Computed values

formula  system  method  remark  result
non-crystalline InGaZnO4 formed by cooling at 3 kelvin per picosecond  Zn atom (bonded to 4 O; 3.06 Å from the defect) at interstitial H (charge -1; as a hydroxyl; nearest metals Ga at 2.4 Å, Zn at 2.6 Å, Ga at 2.6 Å, In at 2.7 Å and In at 2.9 Å)  LAK on r2SCAN geometries  such values missed their lab check; a learned potential made the glass; metals trap two of the electrons, and in HSE06 such forms are almost never as stable as charge +1; includes a lasting rearrangement of the glass  quadrupole coupling C_Q of ⁶⁷Zn 17.2 MHz
amorphous In-Zn mixed oxide with a molar In-to-Zn ratio of 1:3  Zn atom (bonded to 3 O; to 5 O without the defect; 1.92 Å from the defect) at an O vacancy (charge 0; the missing O was bonded to 1 In and 3 Zn; nearest metals In at 1.7 Å, Zn at 1.8 Å, Zn at 1.9 Å, Zn at 2.3 Å and Zn at 3.4 Å)  DFT-r2SCAN  such values missed their lab check; a learned potential made the glass  quadrupole coupling C_Q of ⁶⁷Zn 12.2 MHz; field-gradient asymmetry η 0.15
amorphous indium gallium zinc oxide with an atomic ratio of In:Ga:Zn = 5:1:6  Zn atom (bonded to 4 O at 1.91 to 2.02 Å), defect-free, melt-quenched sample 2  LAK on r2SCAN geometries  such values missed their lab check; a learned potential made the glass  quadrupole coupling C_Q of ⁶⁷Zn 23.5 MHz
amorphous In-Zn mixed oxide with a molar In-to-Zn ratio of 1:5  Zn atom (bonded to 4 O; 3.49 Å from the defect) at an O vacancy holding one H (charge -1; as H on metal; the missing O was bonded to 1 In and 3 Zn; nearest metals Zn at 1.8 Å, Zn at 2.2 Å, In at 2.3 Å, Zn at 2.5 Å and Zn at 3.1 Å)  LAK on r2SCAN geometries  such values missed their lab check; a learned potential made the glass; it may ionize in a larger cell; metals trap two of the electrons, and in HSE06 such forms are almost never as stable as charge +1  quadrupole coupling C_Q of ⁶⁷Zn -19.9 MHz
amorphous In-Ga-Zn oxide (In:Ga:Zn = 1:1:2)  Zn atom (bonded to 5 O; to 4 O without the defect; 3.15 Å from the defect) at an O vacancy holding two H (charge 0; as two H on metals; the missing O was bonded to 2 In and 2 Zn; nearest metals Zn at 2.1 Å, Zn at 2.2 Å, In at 2.2 Å, In at 2.5 Å and Zn at 3.5 Å)  HSE06 on r2SCAN geometries  such values missed their lab check; a learned potential made the glass  quadrupole coupling C_Q of ⁶⁷Zn 27.1 MHz
amorphous Ga-Zn mixed oxide with a molar Ga-to-Zn ratio of 1:5  Zn atom (bonded to 4 O at 1.88 to 2.17 Å), defect-free, melt-quenched sample 1  DFT-r2SCAN  such values missed their lab check; a learned potential made the glass  quadrupole coupling C_Q of ⁶⁷Zn 27.2 MHz; field-gradient asymmetry η 0.81
amorphous indium gallium zinc oxide with an atomic ratio of In:Ga:Zn = 3:1:2  Zn atom (bonded to 4 O; to 5 O without the defect; 1.99 Å from the defect) at an O vacancy (charge 0; the missing O was bonded to 1 In and 3 Zn; nearest metals In at 1.7 Å, Zn at 2.0 Å, Zn at 2.3 Å, Zn at 2.5 Å and Zn at 3.4 Å)  HSE06 on r2SCAN geometries  such values missed their lab check; a learned potential made the glass; it may ionize in a larger cell  quadrupole coupling C_Q of ⁶⁷Zn 12.4 MHz
amorphous In-Ga-Zn oxide (In:Ga:Zn = 2:1:1)  Zn atom (bonded to 4 O; 2.44 Å from the defect) at interstitial H (charge -1; as a hydroxyl; nearest metals Zn at 2.4 Å, Zn at 2.5 Å, In at 2.6 Å, In at 2.8 Å and In at 3.0 Å)  HSE06 on r2SCAN geometries  such values missed their lab check; a learned potential made the glass; metals trap two of the electrons, and in HSE06 such forms are almost never as stable as charge +1  quadrupole coupling C_Q of ⁶⁷Zn 18.7 MHz